First-principles data

Task: estimate the rev-vdW-DF2//r²SCAN+rVV10 result for the reaction H(surface) + HCl(g) → Cl(surface) + H2(g) on Cl-exchanged Si(111):H (one H per top Si atom) with 0.9 H per nm² converted to Cl (1.15 nm² cell) (remark: r2SCAN+rVV10 missed its lab check on metals).
Answer: integral reaction energy at this coverage, averaged from zero coverage -0.89 eV

Q: What does r²SCAN+rVV10 give for the reaction H2O(g) → O(surface) + H2(g) on initially clean Al(110) after adsorption of 1.1 O atoms per nm² (0.90 nm² cell) (remark: this method missed its lab check)?
A: The integral reaction energy at this coverage, averaged from zero coverage is -1.77 eV.

Q: What does (RPA+rSE)@PBEsol//r²SCAN+rVV10 give for the reaction HCl(g) → HCl(surface, split or whole) on HCl-treated amorphous HfO2 with 3.3 HCl/nm² adsorbed on a surface that started with 6.7 OH/nm² (1.20 nm² cell) (remark: not checked against measurements; a rebuilt layer, which a real surface needn't reach; one patch of a glass that a learned potential made; rSE may overbind here)?
A: The integral reaction energy at this coverage, averaged from zero coverage is -1.37 eV.

Q: What does rev-vdW-DF2//r²SCAN+rVV10 give for the reaction HCl(g) → HCl(surface, split or whole) on otherwise clean, siloxane-terminated (0001) surface of α-quartz SiO2 at an adsorbed HCl coverage of 3.5 nm⁻² (1.44 nm² cell) (remark: not checked against measurements; a rebuilt layer, which a real surface needn't reach)?
A: The integral reaction energy at this coverage, averaged from zero coverage is -0.76 eV and the coverage-averaged reaction energy, 2.8 nm⁻² → this coverage is -1.10 eV.

Task: estimate the RPBE//r²SCAN+rVV10 result for the reaction N(surface) + 3/2 Cl2(g) → 3 Cl(surface) + 1/2 N2(g) on rearranged form of bare β-Si3N4(0001), after replacing 2.0 N per nm² by 3 Cl each (1.50 nm² cell) (remark: not checked against measurements; a rebuilt layer, which a real surface needn't reach; its edge-sharing tetrahedra may be unusually reactive).
Answer: integral reaction energy at this coverage, averaged from zero coverage -8.09 eV